Computed values

Formula & System & Functional & Remark & Electron-impact ionization rate coefficient (Maxwellian electrons, kT = 2 eV) [m³/s] & Electron-impact ionization rate coefficient (Maxwellian electrons, kT = 3 eV) [m³/s] & Electron-impact ionization rate coefficient (Maxwellian electrons, kT = 5 eV) [m³/s] & Electron-impact ionization rate coefficient (Maxwellian electrons, kT = 10 eV) [m³/s] \\
\hline
gaseous Hf(MeCp)2Me(OMe) & name: methoxo(methyl)bis(methylcyclopentadienyl)hafnium & binary-encounter-Bethe (BEB) theory on G0W0 levels//ωB97X-D3(BJ) & not checked against measurements & 1.8e-15 & 1.2e-14 & 6.9e-14 & 3.3e-13 \\
gaseous WCl4 & name: tungsten tetrachloride & binary-encounter-Bethe (BEB) theory on G0W0 levels//ωB97X-D3(BJ) & not checked against measurements & 4.8e-16 & 3.9e-15 & 2.6e-14 & 1.3e-13 \\
gaseous TaOF3 & name: trifluorooxotantalum & binary-encounter-Bethe (BEB) theory on G0W0 levels//ωB97X-D3(BJ) & not checked against measurements & 4.1e-17 & 5.7e-16 & 5.6e-15 & 4e-14 \\
gaseous YCp2(SiH3) & name: bis(cyclopentadienyl)(silyl)yttrium & binary-encounter-Bethe (BEB) theory on G0W0 levels//ωB97X-D3(BJ) & not checked against measurements & 1.9e-15 & 1.2e-14 & 6.2e-14 & 2.7e-13 \\
gaseous SiF4(thf) & name: tetrafluoro(tetrahydrofuran)silicon & binary-encounter-Bethe (BEB) theory on G0W0 levels//ωB97X-D3(BJ) & not checked against measurements & 1.2e-16 & 1.5e-15 & 1.4e-14 & 9.3e-14 \\
gaseous MoO2Cl(OMe) & name: chloro(methoxo)dioxomolybdenum & binary-encounter-Bethe (BEB) theory on G0W0 levels//ωB97X-D3(BJ) & not checked against measurements & 1.7e-16 & 1.9e-15 & 1.5e-14 & 8.9e-14 \\
gaseous ZnH(OEt) & name: ethoxohydridozinc & binary-encounter-Bethe (BEB) theory on G0W0 levels//ωB97X-D3(BJ) & not checked against measurements & 2.2e-16 & 1.9e-15 & 1.3e-14 & 6.9e-14 \\
gaseous Ru(allyl)I & name: (allyl)iodoruthenium & binary-encounter-Bethe (BEB) theory on G0W0 levels//ωB97X-D3(BJ) & not checked against measurements & 1.3e-15 & 8.2e-15 & 4.1e-14 & 1.7e-13 \\
gaseous CrO2HEt & name: ethylhydridodioxochromium & binary-encounter-Bethe (BEB) theory on G0W0 levels//ωB97X-D3(BJ) & not checked against measurements & 1.8e-16 & 1.8e-15 & 1.3e-14 & 7.7e-14 \\
gaseous GeEt2 & name: diethylgermanium & binary-encounter-Bethe (BEB) theory on G0W0 levels//ωB97X-D3(BJ) & not checked against measurements & 7.9e-16 & 5.1e-15 & 2.8e-14 & 1.3e-13 \\
gaseous Fe(CO)4(NMe3) & name: tetracarbonyl(trimethylamine)iron & binary-encounter-Bethe (BEB) theory on Hartree-Fock orbitals with an ωB97M-V threshold & not checked against measurements; its ionization threshold is unsure & 7.4e-16 & 4.1e-15 & 2.3e-14 & 1.3e-13 \\
gaseous ZnFI & name: fluoroiodozinc & binary-encounter-Bethe (BEB) theory on G0W0 levels//ωB97X-D3(BJ) & not checked against measurements & 2.6e-16 & 2.2e-15 & 1.4e-14 & 6.6e-14 \\